DFT results

## PN9 [R-3]
MVS results
calculated band gap: 3.69 eV

## hexagonal Bi$_2$Ge$_3$O$_9$ [P6$_3$/m, no. 176]
LAK results
calculated band gap: 3.76 eV

## orthorhombic Pb$_2$CSn [Ama2, no. 40], biaxial ε$_∥$ = +0.5%, (001) plane
HSE06 results
calculated band gap: 0.00 eV

## tetragonal Sr$_4$As$_2$O [I4mm, no. 107]
GW (G₀W₀@r2SCAN) results
calculated band gap: 2.13 eV

## tetragonal EuAgTeF [P4/nmm, no. 129], -1.5% [110] uniaxial strain
HSE06 results
calculated band gap: 1.91 eV

## tetragonal cesium lanthanum tin oxide CsLaSn$_2$O$_6$ [P4/mmm, no. 123]
HSE06 results
calculated band gap: 2.52 eV

## rhombohedral Li$_3$CrO$_3$H$_3$ [R3, no. 146]
HSE06 results
calculated band gap: 3.13 eV

## rhombohedral lanthanum tin bismuth oxide LaSn$_2$BiO$_6$ [R$\bar{3}$, no. 148]
PBE0@PBE results
calculated band gap: 2.89 eV